First-principles data

Calculations on orthorhombic NbIrAgPt (space group Pmmm) with MACE-MPA-0 (machine-learned potential) yield a min. optical phonon freq. at Γ (imag. as negative) of 59.41 cm⁻¹. Calculations on MgZr3Au2NiAl2 (space group Amm2) (on the lattice of MgZr3Ir2NiAl2) with AM05 yield a D(E) averaged from about 0.2 eV below to about 0.2 eV above E_F of 0.650 states/eV per atom. With r²SCAN, we obtain for tetragonal Co3Al2Si (space group P4/mmm) a volume per atom of 11.0 Å3/atom. With r²SCAN, we obtain for orthorhombic TiPd2 (space group Immm) a λ of 0.224 and an average distance an electron travels between collisions at 300 K of 12.38 nm. With PET-OMat-S (machine-learned potential), we obtain for trigonal NbSi2C3 (space group P3m1) a min. optical phonon freq. at Γ (imag. as negative) of 125.2 cm⁻¹. With r2SCAN+D4, we obtain for orthorhombic Cd2Zn3S2Se3 (space group Imm2) (+0.5% biaxial strain parallel to (001)) an E_strain of 0.238 meV/atom and a mean biaxial stress (tension positive) of 0.325 GPa. Calculations on SnGe3C2 (space group P3m1) (+0.8% biaxial strain in the (0001) plane) with PBEsol (remark: without LO-TO splitting) yield an ω_max(Γ) of 640 cm⁻¹. With HSE06+D3, we obtain for HP1-silicon(IV) sulfide a calculated lowest direct band-gap energy E_dir of 4.527 eV. With HSE06, we obtain for cubic MoW3O8 (space group Pm-3m) a transverse elastic wave velocity in the polycrystal of 4.212 km/s and a Debye temperature Θ_D from the average sound velocity of 648.6 K. With rev-vdW-DF2, we obtain for tetragonal SrMg2Sn2 (space group I4/mmm) (+1.2% uniaxial strain parallel to [110]) a D(E) averaged from about 0.2 eV below to about 0.2 eV above E_F of 0.375 states/eV per atom, an E_strain of 0.461 meV/atom and a uniaxial stress (tension positive) of 0.492 GPa. Calculations on monoclinic Sb4Se4BrCl3 (space group Cm) with r2SCAN+D3(BJ) yield a density ρ of 4.786 g/cm^3, a mean distance to the closest neighbouring atom of 2.806 Å, a lattice constant a of 25.83 Å, a unit cell dimension b of 3.991 Å, a lattice constant c of 6.909 Å and a ∠(a, c) of the conventional cell of 105.5 degrees. Calculations on tetragonal CaLuZn (space group I4mm) with PBEsol yield a volume per atom of 25.7 Å3/atom. With r²SCAN, we obtain for monoclinic InGaAlN3 (space group Cm) a heat of formation of -0.75 eV per atom. Calculations on Be3CdZn3S7 (space group R3m) with PBEsol (remark: without LO-TO splitting) yield an ω_max(Γ) of 632 cm⁻¹. With SevenNet-l3i5 (machine-learned potential), we obtain for rhombohedral TlPbBr3 (space group R3c) a bulk modulus K of 18 GPa. With r²SCAN, we obtain for trigonal CaCdO2 (space group P3_121) (in the SrCdO2 lattice) a mean distance to the closest neighbouring atom of 2.262 Å and an average nearest-neighbor distance at the 4-coordinate Ca site of 2.345 Å.